crystal & space group & system & functional & remark & result \\
\hline
gas-phase DI channel e⁻ + WClBr3 → 2e⁻ + WClBr2⁺ + Br & - & - & PBE0-D3(BJ)//ωB97X-D3(BJ) & not checked against measurements; a ground state's spin is unsure & thermodynamic energy threshold E_thr at 0 K 11.32 eV \\
tetragonal (P42/nmc) Hf0.5Zr0.5O2 with Lu on 6.25% of the cation sites and compensating vacancies on 1.56% of the O sites & - & clamped to the polar phase's (111) plane at +2% biaxial strain, in its own lowest orientation, one quasi-random Hf15Zr15Lu2O63 cell & HSE06 on r²SCAN+rVV10 geometries & not checked against measurements; the tetragonal cell is distorted, and is tetragonal only on average & calculated energy band gap (counting any defect levels) 5.60 eV \\
Zr3Al & Pm-3m & Zr-Al divacancy & DFT-PBEsol & the same calculation in r2SCAN missed its lab check on diffusion in compounds & effective defect formation energy in the stoichiometric compound at 300 °C 4.25 eV \\
HNMe2 adsorbed on bare anatase TiO2(101) & - & coverage 0.86 per nm², intact & r²SCAN+rVV10 & - & net Bader charge of the adsorbate 0.12 e; change in vacuum level on adsorption -0.81 eV \\
amorphous 2:2:1 indium-gallium-zinc oxide & - & In atom (with a share of the trapped electrons; neighbours O at 2.19, 2.28, 2.39 and 2.47 Å; nearest metal In at 2.80 Å; 2.52 Å from the defect) at interstitial H (charge -1; as a hydroxyl; nearest metals Zn at 2.2 Å, In at 2.5 Å, In at 2.6 Å, Ga at 2.7 Å and Zn at 2.7 Å) & LAK on r²SCAN geometries & such values missed their lab check, which had only other elements; a learned potential made the glass; metals trap two of the electrons, and in HSE06 such forms are almost never as stable as charge +1; includes a lasting rearrangement of the glass; the sign means little, as η is near 1 & ¹¹⁵In quadrupolar coupling constant C_Q 278 MHz; ηQ 0.96 \\
wurtzite-phase AlN(0001) layer between two niobium (110) contacts held at the same potential & - & 8 cation planes thick, bcc Nb strained to fit the film, abrupt single-domain model, planes counted from the interface that the polarization points away from & r²SCAN+rVV10 & not checked against measurements & polar cation–anion offset (out of plane, cation plane no. 1) 0.60 Å; polar cation–anion offset (out of plane, cation plane no. 2) 0.59 Å; polar cation–anion offset (out of plane, cation plane no. 3) 0.60 Å; polar cation–anion offset (out of plane, cation plane no. 4) 0.60 Å; polar cation–anion offset (out of plane, cation plane no. 5) 0.59 Å; polar cation–anion offset (out of plane, cation plane no. 6) 0.59 Å \\
AlN(10-10), with one NH2 on each top Al and one H on each top N, after adsorbing 4.3 HF per nm² & - & reaction HF(g) → HF(surface, split or whole), in-plane supercell area: 0.93 nm2 & rev-vdW-DF2//r²SCAN+rVV10 & not checked against measurements & mean differential reaction energy over the range from zero to this coverage -1.62 eV; ΔEr averaged over the coverage interval starting at 2.2 nm⁻² and ending at this coverage -1.50 eV \\
two-atom system of uncharged O and Ne in free space & - & lowest-lying state found, measured from the free-atom dissociation limit & scalar-relativistic r²SCAN & not checked against measurements & V(r = 0.7 Å) 65.55 eV; V(r = 0.8 Å) 37.67 eV; V(r = 0.9 Å) 22.51 eV; V(r = 1 Å) 14.07 eV; V(r = 1.1 Å) 9.235 eV; V(r = 1.2 Å) 6.405 eV \\
the reaction NH3* → NH2* + H* on Ru(0001) precovered with 2.0 CH2CHCHCH2 per nm² & - & 1.02 nm² cell & optB88-vdW//rev-vdW-DF2 & the same calculation in rev-vdW-DF2 missed its lab check on clean surfaces' barriers; any barrier to entering the layer is left out & ETS − E(gas-phase reactant) 0.33 eV \\
ZnEt2 adsorbed on Si0.5Ge0.5(100)-(2×1), with one Cl on each dimer atom & - & coverage 0.82 per nm², intact & ωB97M-V//r²SCAN+rVV10 & not checked against measurements; one random arrangement of the alloy; at best metastable, as a reacted form is lower in r2SCAN+rVV10 & energy of adsorption, negative when adsorption is favorable -0.45 eV \\
supported Ru_6 cluster on bare β-phase Mo2N(001) & - & putative global minimum, unreacted with the surface & DFT-PBEsol & the same calculation in r2SCAN+rVV10 missed its lab check; a larger cell may hold a lower, longer shape; rests on an intact structure that is metastable against reacting with the surface & cluster binding energy per atom vs. separated adatoms on the surface (positive = bound) 0.43 eV; energy to remove one atom from the cluster as an isolated adatom 0.49 eV; reaction energy for dissociation into adsorbed fragments of 4 and 2 atoms 1.21 eV; reaction energy for dissociation into adsorbed fragments of 3 and 3 atoms 1.14 eV \\
a-SiO2 with a surface OH coverage of 4.1 per nm² & - & reaction O-H* + HfCp2Cl2 → O-Hf(C5H5)2Cl* + HCl (HfCp2Cl2 = dichlorobis(cyclopentadienyl)hafnium) at a full inhibitor layer of (dimethylamino)trimethylsilane (bound by SiMe3(NMe2) + H* → SiC3H9* + C2H7N; 2.8 per nm²), surface cell area 1.45 nm², p = 10 Pa & transition-state theory on rev-vdW-DF2//r²SCAN+rVV10 & not checked against measurements; a higher saddle may lie on the way; one patch of a glass that a learned potential made; the slab has a lower form; with estimated vibrations & log10(net TOF / s⁻¹) at 150 °C, without competing reactions -36.4; log10(net TOF / s⁻¹) at 250 °C, without competing reactions -30.0; log10(net TOF / s⁻¹) at 350 °C, without competing reactions -25.7 \\
amorphous Si3N4 with 4.3 NH2 and 4.3 NH per nm² & - & reaction [C5HF6O2]* + HfCl4 → Cl* + [C5HF6O2]HfCl3 at a full inhibitor layer of hexafluoroacetylacetone (enol) (bound by Hhfac + NH2* → C5HO2F6* + NH3; 1.7 per nm²), 1.16 nm² cell & rev-vdW-DF2//r²SCAN+rVV10 & not checked against measurements; its edge-sharing tetrahedra may be unusually reactive; one patch of a glass that a learned potential made; the slab has a lower form & ETS relative to the separated reactants 1.02 eV; activation energy from the adsorbed state 1.56 eV; reaction energy from the separated reactants to the adsorbed products -0.71 eV; ΔE_rxn (separated reactants → separated products) -0.11 eV \\
zinc-blende GaP & - & interstitial Mo, best-case growth conditions for incorporation, μ_Mo = -0.47 eV with the elemental standard state as zero & r²SCAN with HSE06 band edges & a lower state may be missing; not checked against measurements & formation energy (charge +2, Fermi level at VBM) 2.70 eV; formation energy (charge +1, Fermi level at VBM) 3.15 eV; formation energy (charge 0, Fermi level at VBM) 4.11 eV; formation energy (charge -2, Fermi level at VBM) 9.22 eV; formation energy for EF in the middle of the band gap 4.11 eV \\
gaseous TaF4(OEt) & - & - & PBE0-D3(BJ) & - & minimum Ta-F distance from the central atom to a ligand 1.859 Å; longest Ta–F distance from central atom to ligand 1.881 Å; coordination bond length Ta-O, central atom to ligand 1.832 Å; IAO charge on the central Ta 2.16 e; atoms-in-molecules (AIM) charge of the central Ta atom 3.19 e \\
HfO2/GaN(0001) interface & - & mean line of the regular N atoms inside the GaN in a stack & PBEsol on HSE06 geometries & one small model of the interface & σ(ΔEB) over atoms for N 1s (initial state) 0.05 eV \\
anion dissociation (ZrCl3I⁻ → ZrCl3 + I⁻, gas phase) & - & - & ωB97M-V//ωB97X-D3(BJ) & not checked against measurements & energy change on dissociation at 0 K 2.20 eV \\
Mo(cyclo[CCHCHCHCHCH]) adsorbed on Mo(110) & - & - & rev-vdW-DF2 & this method missed its lab check & reaction energy of formation from solid molybdenum, gaseous CH4 and gaseous H2 5.27 eV \\
interstitial O in non-crystalline In-Ga oxide of metal ratio In:Ga = 1:5 & - & at a site where it rests at charge 0 as a peroxide ion, with O bonded to Ga at 1.88 Å, In at 2.13 Å, and O bonded to Ga at 1.86 Å & HSE06 (relaxed in HSE06) & a learned potential made the glass; not checked against measurements, and a related check on crystals missed; one site in one model; includes a lasting rearrangement of the glass & (−/2−) CTL below the CBM 1.73 eV; (0/2−) CTL above the VBM 1.83 eV; (−/2−) CTL above the VBM 1.43 eV \\
adsorbate-free (111) surface of CoSi2 with Si/Co/Si as its top three atomic layers & - & surface Co atom (bonded to 7 Si, and to In of the adsorbate; 0.6 Å below the adsorbate-free surface's top heavy atom) beside reacted InCl3 (split into Cl2In (on Co and Si) and Cl (on Co and Si)), 0.91 nm⁻² coverage & r²SCAN on r²SCAN+rVV10 geometries & other products may be lower & Bader charge on Co in the ground state -1.07 e; Bader charge of Co with the core hole (hole charge included) -0.77 e \\
elementary step CHC* → C2* + H* on the Si-terminated (011) surface of IrSi (axes b < a < c) & - & - & harmonic transition-state theory on optB88-vdW//rev-vdW-DF2 & the same calculation in rev-vdW-DF2 missed its lab check on barriers & log10 of the forward rate constant in s⁻¹ at 200 °C -4.3; log10 of the forward rate constant in s⁻¹ at 300 °C -1.2; log10 of the forward rate constant in s⁻¹ at 400 °C 1.0; log10(k_rev/s⁻¹) at 300 °C, per site at unit coverages 3.5 \\
SiCl3I on Si-terminated C54 TiSi2(111) with 8.8 preadsorbed Si atoms per nm² & - & periodic surface cell of 1.36 square nanometres & rev-vdW-DF2 & - & d_max(Cl-Si) within the adsorbate 2.05 Å; d(Si–I) in the adsorbate 2.44 Å \\
reaction Ru(acac)3(g) + 6 Al(CH3CH(CH2)CH3)3(g) → RuAl6(s) + Hacac(g) + 2 CH3CHCHC(CH3)O(g) + 18 CH3C(CH2)CH3(g) + 11/2 H2(g) + 2 H2O(g) & - & Hacac: acetylacetone (enol), acac: acetylacetonate & optB88-vdW//rev-vdW-DF2 & this method missed its lab check, putting depositions too far uphill & reaction energy without zero-point or thermal corrections 10.45 eV; reaction free energy at 200 °C with each gas at 1 bar -7.51 eV; reaction free energy at 300 °C with each gas at 1 bar -10.79 eV; reaction free energy at 400 °C with each gas at 1 bar -14.08 eV \\
AB-type Rh-on-Rh(111) thermal ALD (A = Rh(acac)3, B = Zn(C2H5)2) & - & doses: 10 Pa for 2 s then 100 Pa for 10 s, with 5 s purges, acac: acetylacetonate & a mean-field microkinetic model on optB88-vdW//rev-vdW-DF2 (worse than guessing on published processes) & this model missed its lab check; the model has no sink for the precursor's carbon, so any that stays limits growth; saturation is unsure, as dense layers rebuild the surface; no growth of Rh, with solid C favoured; that may be false, as this functional puts deposition too far uphill; not yet steady & net areal density of Rh atoms added per cycle at 100 °C 0.00 atoms/nm² \\